DFT results

Crystal & Space group & System & Method & Surface energy [J/m2] \\
\hline
La2YLuO6 & P3m1 & (11-20) surface, 7.6 Å film & MACE-MPA-0+D3(BJ) (machine-learned potential) & 1.37 \\